r2SCAN ΔSCF gives the complex formed by cadmium at the gallium position and tin at the gallium position in hexagonal gallium nitride (charge 0, atom: Sn with 4 N at 2.01 to 2.05 Å, part of the defect) (remark: such values missed their lab check, which had only other elements) a Sn 3d XPS chemical shift vs. Sn on the Ga site (q = +1) of -0.50 eV, a Sn 3d BE shift due to initial-state effects, relative to the Sn-on-Ga defect at q = +1 of -0.50 eV and a core-hole screening contribution to the Sn 3d binding-energy shift with respect to substitutional Sn_Ga with charge +1 of 0.00 eV.
PBEsol ΔSCF on r2SCAN geometries predicts that the complex formed by carbon at the oxygen position and tin at the hafnium position in monoclinic hafnium oxide (P21/c) (charge +2, on the O site with 3 Hf at 2.04 to 2.14 Å, atom: Sn with 2 O at 2.02 to 2.13 Å and 1 C at 2.09 Å, part of the defect) (remark: such values missed their lab check, which had only other elements) has a Sn 3d XPS chemical shift vs. Sn on the Hf site (q = 0) of -0.41 eV.
r2SCAN ΔSCF gives Sn on Ge's site next to interstitial F in diamond-cubic Ge (Fd-3m) (at the measured lattice, charge +1, atom: Sn with 1 F at 2.08 Å and 3 Ge at 2.55 to 2.57 Å, part of the defect) (remark: such values missed their lab check, which had only other elements; one k-point can split like atoms by about 0.3 eV) a Sn 3d XPS chemical shift vs. Sn on the Ge site (q = 0) of 0.81 eV, a Sn 3d BE shift due to initial-state effects, relative to the Sn-on-Ge defect at q = 0 of 0.70 eV and a core-hole screening contribution to the Sn 3d binding-energy shift with respect to substitutional Sn_Ge with charge 0 of 0.11 eV.